DFT results

RbCu(SO4)2 in P-1; r²SCAN; conduction-band density-of-states effective mass: 18 m0; NC (300 K): 1.9e+21 cm⁻³; hole effective mass: 7.6 m0; m*_DOS,h: 12 m0; effective density of states in the valence band at 300 K: 1e+21 cm⁻³; E(VB) − E(VB−1): 0.05 eV
anti-Ruddlesden-Popper Na4OI2; r²SCAN; conduction-band density-of-states effective mass: 0.30 m0; NC (300 K): 4.1e+18 cm⁻³; energy separation to the next conduction band: 1.42 eV; hole effective mass: 6.6 m0; m*_DOS,h: 9.3 m0; effective density of states in the valence band at 300 K: 7.1e+20 cm⁻³
InAlTe3 in Cc; r2SCAN+rVV10; conduction-band density-of-states effective mass: 0.47 m0; NC (300 K): 8e+18 cm⁻³; energy separation to the next conduction band: 0.26 eV; hole effective mass: 0.92 m0; m*_DOS,h: 3.8 m0; effective density of states in the valence band at 300 K: 1.8e+20 cm⁻³
C22H18Br2N2O8 in C2/m; r2SCAN+rVV10; conduction-band density-of-states effective mass: 5.9 m0; NC (300 K): 3.6e+20 cm⁻³; energy separation to the next conduction band: 0.69 eV; hole effective mass: 20 m0; m*_DOS,h: 12 m0; effective density of states in the valence band at 300 K: 1.1e+21 cm⁻³
BaZr(AsO4)2 in P-3; r²SCAN; conduction-band density-of-states effective mass: 4.0 m0; NC (300 K): 2e+20 cm⁻³; energy separation to the next conduction band: 0.41 eV; hole effective mass: 4.9 m0; m*_DOS,h: 7.6 m0; effective density of states in the valence band at 300 K: 5.3e+20 cm⁻³
Ra2NpCmO6 in C2/m; r²SCAN; conduction-band density-of-states effective mass: 5.2 m0; NC (300 K): 2.9e+20 cm⁻³; energy of the next same-spin conduction band above the lowest conduction band: 0.02 eV; hole effective mass: 10 m0; m*_DOS,h: 7.8 m0; effective density of states in the valence band at 300 K: 5.5e+20 cm⁻³
Sr3Co2O5Cl2 in Imm2; r2SCAN+U; conduction-band density-of-states effective mass: 5.3 m0; NC (300 K): 3.1e+20 cm⁻³; energy of the next same-spin conduction band above the lowest conduction band: 0.11 eV; hole effective mass: 1.4 m0; m*_DOS,h: 6.1 m0; effective density of states in the valence band at 300 K: 3.7e+20 cm⁻³
Cs2AgVCl6 in C2/m; r2SCAN+U+rVV10; conduction-band density-of-states effective mass: 12 m0; NC (300 K): 1e+21 cm⁻³; energy of the next same-spin conduction band above the lowest conduction band: 1.23 eV; hole effective mass: 13 m0; m*_DOS,h: 10 m0; effective density of states in the valence band at 300 K: 8.2e+20 cm⁻³
Fr4Mn3F10 in I4/mmm; r2SCAN+U; conduction-band density-of-states effective mass: 0.39 m0; NC (300 K): 6.1e+18 cm⁻³; energy of the next same-spin conduction band above the lowest conduction band: 0.66 eV; hole effective mass: 30 m0; m*_DOS,h: 14 m0; effective density of states in the valence band at 300 K: 1.3e+21 cm⁻³
BaMnBiF in P4/nmm; r2SCAN+rVV10; conduction-band density-of-states effective mass: 2.9 m0; NC (300 K): 1.3e+20 cm⁻³; energy of the next same-spin conduction band above the lowest conduction band: 0.00 eV; hole effective mass: 0.52 m0; m*_DOS,h: 3.1 m0; effective density of states in the valence band at 300 K: 1.4e+20 cm⁻³
K3PtO2 in Pnnm; r²SCAN; conduction-band density-of-states effective mass: 24 m0; NC (300 K): 3e+21 cm⁻³; energy of the next same-spin conduction band above the lowest conduction band: 0.00 eV; hole effective mass: 25 m0; m*_DOS,h: 15 m0; effective density of states in the valence band at 300 K: 1.4e+21 cm⁻³
Cs2TiBr4 in I4/mmm; r2SCAN+U+rVV10; conduction-band density-of-states effective mass: 3.6 m0; NC (300 K): 1.7e+20 cm⁻³; energy of the next same-spin conduction band above the lowest conduction band: 0.71 eV; hole effective mass: 6.2 m0; m*_DOS,h: 7.0 m0; effective density of states in the valence band at 300 K: 4.7e+20 cm⁻³
As2Se2S in R-3m; r2SCAN+rVV10; conduction-band density-of-states effective mass: 0.20 m0; NC (300 K): 2.2e+18 cm⁻³; energy separation to the next conduction band: 0.28 eV; hole effective mass: 0.42 m0; m*_DOS,h: 0.80 m0; effective density of states in the valence band at 300 K: 1.8e+19 cm⁻³
Ba2Cu2SeSF2 in P4mm; r²SCAN; conduction-band density-of-states effective mass: 0.57 m0; NC (300 K): 1.1e+19 cm⁻³; energy separation to the next conduction band: 0.33 eV; hole effective mass: 1.1 m0; m*_DOS,h: 4.0 m0; effective density of states in the valence band at 300 K: 2e+20 cm⁻³
Sc6SeO12 in R-3; r²SCAN; conduction-band density-of-states effective mass: 2.1 m0; NC (300 K): 7.5e+19 cm⁻³; energy separation to the next conduction band: 1.58 eV; hole effective mass: 5.3 m0; m*_DOS,h: 17 m0; effective density of states in the valence band at 300 K: 1.8e+21 cm⁻³
Li2AgCl3 in Fdd2; r²SCAN; conduction-band density-of-states effective mass: 0.49 m0; NC (300 K): 8.7e+18 cm⁻³; energy separation to the next conduction band: 0.87 eV; hole effective mass: 11 m0; m*_DOS,h: 8.8 m0; effective density of states in the valence band at 300 K: 6.6e+20 cm⁻³
AcPaS4 in P4/mmm; r2SCAN+rVV10; conduction-band density-of-states effective mass: 2.4 m0; NC (300 K): 9.5e+19 cm⁻³; energy separation to the next conduction band: 0.24 eV; hole effective mass: 0.56 m0; m*_DOS,h: 0.67 m0; effective density of states in the valence band at 300 K: 1.4e+19 cm⁻³
CuFeAlO4 in P2_1; r2SCAN+U; conduction-band density-of-states effective mass: 8.5 m0; NC (300 K): 6.3e+20 cm⁻³; energy of the next same-spin conduction band above the lowest conduction band: 0.00 eV; hole effective mass: 32 m0; m*_DOS,h: 23 m0; effective density of states in the valence band at 300 K: 2.8e+21 cm⁻³
CePaSi2O8 in I-4m2; r²SCAN; conduction-band density-of-states effective mass: 8.8 m0; NC (300 K): 6.5e+20 cm⁻³; energy of the next same-spin conduction band above the lowest conduction band: 0.12 eV; spin splitting between the conduction band edges: 0.33 eV; hole effective mass: 44 m0; m*_DOS,h: 16 m0
Sr2ZnIrO6 in I4/m; r²SCAN; conduction-band density-of-states effective mass: 2.6 m0; NC (300 K): 1.1e+20 cm⁻³; energy of the next same-spin conduction band above the lowest conduction band: 0.15 eV; hole effective mass: 2.1 m0; m*_DOS,h: 1.9 m0; effective density of states in the valence band at 300 K: 6.5e+19 cm⁻³
RbYGeS4 in P2_1/m; r2SCAN+rVV10; conduction-band density-of-states effective mass: 1.9 m0; NC (300 K): 6.3e+19 cm⁻³; energy separation to the next conduction band: 0.32 eV; hole effective mass: 1.1 m0; m*_DOS,h: 2.3 m0; effective density of states in the valence band at 300 K: 8.7e+19 cm⁻³
Na2TlNp3Te6 in C2/m; r2SCAN+rVV10; conduction-band density-of-states effective mass: 0.97 m0; NC (300 K): 2.4e+19 cm⁻³; energy of the next same-spin conduction band above the lowest conduction band: 0.02 eV; hole effective mass: 0.56 m0; m*_DOS,h: 0.84 m0; effective density of states in the valence band at 300 K: 1.9e+19 cm⁻³
Cs2TlCrF6 in Fm-3m; r2SCAN+U; conduction-band density-of-states effective mass: 17 m0; NC (300 K): 1.8e+21 cm⁻³; energy of the next same-spin conduction band above the lowest conduction band: 0.00 eV; m*_DOS,h: 49 m0; effective density of states in the valence band at 300 K: 8.5e+21 cm⁻³; energy offset ΔE to the next same-spin valence band: 0.00 eV
LaInTe2 in R-3m; r2SCAN+rVV10; conduction-band density-of-states effective mass: 1.9 m0; NC (300 K): 6.4e+19 cm⁻³; energy separation to the next conduction band: 0.61 eV; hole effective mass: 0.23 m0; m*_DOS,h: 0.22 m0; effective density of states in the valence band at 300 K: 2.6e+18 cm⁻³
C7H6N2 in P2_1; r2SCAN+rVV10; conduction-band density-of-states effective mass: 3.9 m0; NC (300 K): 1.9e+20 cm⁻³; energy separation to the next conduction band: 0.08 eV; hole effective mass: 8.0 m0; m*_DOS,h: 15 m0; effective density of states in the valence band at 300 K: 1.5e+21 cm⁻³
YBi2NpO8 in Cmmm; r²SCAN; conduction-band density-of-states effective mass: 33 m0; NC (300 K): 4.8e+21 cm⁻³; energy separation to the next conduction band: 0.54 eV; hole effective mass: 1.4 m0; m*_DOS,h: 1.5 m0; effective density of states in the valence band at 300 K: 4.8e+19 cm⁻³
BiCuOSe in P4/nmm; r²SCAN; conduction-band density-of-states effective mass: 0.55 m0; NC (300 K): 1e+19 cm⁻³; energy separation to the next conduction band: 0.08 eV; hole effective mass: 0.93 m0; m*_DOS,h: 3.7 m0; effective density of states in the valence band at 300 K: 1.8e+20 cm⁻³ [measured: hole mass 0.8 m_e (polycrystal, 298 K, density-of-states, undoped, single parabolic band analysis with acoustic phonon scattering, Seebeck and carrier concentration)]
RbAuF2 in P6_3/mmc; r²SCAN; conduction-band density-of-states effective mass: 1.2 m0; NC (300 K): 3.4e+19 cm⁻³; energy separation to the next conduction band: 0.49 eV; hole effective mass: 3.3 m0; m*_DOS,h: 12 m0; effective density of states in the valence band at 300 K: 1.1e+21 cm⁻³
CsCeSn2Br8 in P-1; r2SCAN+U; conduction-band density-of-states effective mass: 12 m0; NC (300 K): 1e+21 cm⁻³; energy of the next same-spin conduction band above the lowest conduction band: 0.00 eV; spin splitting between the conduction band edges: 0.76 eV; m*_DOS,h: 18 m0; effective density of states in the valence band at 300 K: 2e+21 cm⁻³
AcH2Br in P-3m1; r2SCAN+rVV10; conduction-band density-of-states effective mass: 1.8 m0; NC (300 K): 6.1e+19 cm⁻³; energy separation to the next conduction band: 1.57 eV; hole effective mass: 0.71 m0; m*_DOS,h: 1.5 m0; effective density of states in the valence band at 300 K: 4.5e+19 cm⁻³
RuAs4 in P-1; r²SCAN; conduction-band density-of-states effective mass: 0.76 m0; NC (300 K): 1.7e+19 cm⁻³; energy separation to the next conduction band: 0.54 eV; hole effective mass: 0.66 m0; m*_DOS,h: 1.8 m0; effective density of states in the valence band at 300 K: 6e+19 cm⁻³
BaAg4Se3 in Cmcm; r²SCAN; conduction-band density-of-states effective mass: 0.20 m0; NC (300 K): 2.3e+18 cm⁻³; energy separation to the next conduction band: 1.02 eV; hole effective mass: 0.35 m0; m*_DOS,h: 0.60 m0; effective density of states in the valence band at 300 K: 1.2e+19 cm⁻³